Calculated properties

Crystal & Space group & System & Theory & Remark & Result \\
\hline
Rh & Fm-3m & Mo randomly substituted for Rh, defect-to-lattice-site ratio 12.0:100, frozen ions, orientationally averaged & LDA + Kubo-Greenwood on PBEsol geometries & - & residual electrical resistivity 24.0 μΩ-cm; residual resistivity per unit defect concentration 2.0 μΩ cm per % of sites \\
CuAl2 & I4/mcm & randomly placed W atoms on Al sites, 6.2 per 100 lattice sites, or 9% of the Al sites, atoms at rest, averaged over directions & PBEsol + Kubo-Greenwood & - & residual electrical resistivity 86.6 μΩ-cm; residual resistivity per unit defect concentration 14 μΩ cm per % of sites \\
NiSi & Pnma & Sn randomly substituted for Si, concentration 12% on the silicon sublattice, 6.2 per 100 sites overall, frozen ions, orientationally averaged & r²SCAN + Kubo-Greenwood on PBEsol geometries & the extrapolation to zero broadening is over 20% unsure & residual electrical resistivity 14.6 μΩ-cm; residual resistivity per unit defect concentration 2.3 μΩ cm per % of sites \\
ScAl$_3$ & Pm-3m & B atoms dispersed at random in the lattice interstices, defect-to-lattice-site ratio 5.8:100, frozen ions, orientationally averaged & r²SCAN + Kubo-Greenwood on PBEsol geometries & not checked against measurements & residual electrical resistivity 49.3 μΩ-cm; residual resistivity per unit defect concentration 8.5 μΩ cm per % of sites \\
RuAl & Pm-3m & antisite disorder, long-range order parameter 0.91, where 1 is ordered and 0 random, begun with parallel moments, atoms at rest, averaged over directions, two spin channels in parallel & PBEsol + Kubo-Greenwood & not checked against measurements; spin mixing could raise it & residual electrical resistivity 44.1 μΩ-cm \\
ZrN & Fm-3m & Ti randomly substituted for Zr, concentration 6% on the zirconium sublattice, 2.9 per 100 sites overall, frozen ions, orientationally averaged & LDA + Kubo-Greenwood on PBEsol geometries & - & residual electrical resistivity 1.3 μΩ-cm; residual resistivity per unit defect concentration 0.45 μΩ cm per % of sites \\
Al$_3$Ru$_2$ & I4/mmm & F randomly substituted for Ru, concentration 15% on the ruthenium sublattice, 6.0 per 100 sites overall, frozen ions, orientationally averaged & LDA + Kubo-Greenwood on PBEsol geometries & many defects may have changed form on relaxing; not fully relaxed & residual electrical resistivity 172 μΩ-cm; residual resistivity per unit defect concentration 29 μΩ cm per % of sites \\
Ru & P6$_3$/mmc & Ti randomly substituted for Ru, defect-to-lattice-site ratio 3.1:100, frozen ions, orientationally averaged & r²SCAN + Kubo-Greenwood on PBEsol geometries & - & residual electrical resistivity 11.4 μΩ-cm; residual resistivity per unit defect concentration 3.6 μΩ cm per % of sites \\
WC & P-6m2 & F randomly substituted for C, concentration 24% on the carbon sublattice, 11.8 per 100 sites overall, frozen ions, orientationally averaged & r²SCAN + Kubo-Greenwood on PBEsol geometries & many defects may have changed form on relaxing & residual electrical resistivity 263 μΩ-cm; residual resistivity per unit defect concentration 22 μΩ cm per % of sites \\
amorphous Mo$_{48}$N$_{12}$O$_{40}$ (a-Mo$_{48}$N$_{12}$O$_{40}$) & - & quenched from the melt, no thermal motion & PBEsol + Kubo-Greenwood & the same calculation in r2SCAN missed its lab check on glasses; the true value may be far higher, owing to localization; a learned potential made the glass & ρ$_0$ 343 μΩ-cm \\
amorphous Ir65Ti35 & - & melt-quenched, atoms at rest & PBEsol + Kubo-Greenwood & the same calculation in r2SCAN missed its lab check on glasses; a learned potential made the glass & ρ$_0$ 161 μΩ-cm \\
OsSi & Pm-3m & chemical (antisite) disorder, long-range order 0.75, with 1 for full order and 0 for random, initialized ferromagnetically, frozen ions, averaged over directions, 1/ρ = 1/ρ↑ + 1/ρ↓ & r²SCAN + Kubo-Greenwood on PBEsol geometries & not checked against measurements; the true value may be far higher, owing to localization; run without spin, though such a defect may be magnetic; spin-orbit coupling, which is left out, would probably raise it; the lattice partly rebuilt itself on relaxing; this functional tends to overestimate metals' moments; relaxed without spin & residual electrical resistivity 336 μΩ-cm \\
Co$_2$Si & Pnma & chemical (antisite) disorder, long-range order 0.51, with 1 for full order and 0 for random, initialized ferromagnetically, frozen ions, averaged over directions, 1/ρ = 1/ρ↑ + 1/ρ↓ & r²SCAN + Kubo-Greenwood on PBEsol geometries & not checked against measurements; may be somewhat high, as the method gives the perfect crystal a resistivity too; spin mixing could raise it; unreliable and perhaps mostly an artifact, as the method gives even the perfect crystal a sizable resistivity; the host has few or slow carriers, so it may be off severalfold; any ferromagnetism of this host is weak, and may not be real; a cell changed shape, which a film might not allow; this functional tends to overestimate metals' moments & residual electrical resistivity 123 μΩ-cm \\